First-principles data

| formula | system | method | remark | integrated IR absorption intensity per cell, polarised along the surface normal [km/mol] |
|---|---|---|---|---|
| SiO2(101) (α-cristobalite, 4.9 single silanols/nm²) | band of the Si-O stretch of OH bonded to Si (mixed with the bend of OH bonded to Si; motion of the slab's own bonds; 8 modes per cell) at the reacting site after the step O-MoOCl3* + H2O → O-MoOCl2(OH)* + HCl (earlier: MoOCl4 binds at O-H and loses Cl as HCl), simulation cell of 1.6 nm² | PBEsol | not checked against measurements; the product may have lower forms | 260 |